Simulation summary

formula & functional & calculated energy band gap [eV] & experiment \\
\hline
4H-silicon carbide & rSCAN & 2.6 & band gap = 3.1 eV (4H, 298 K) \\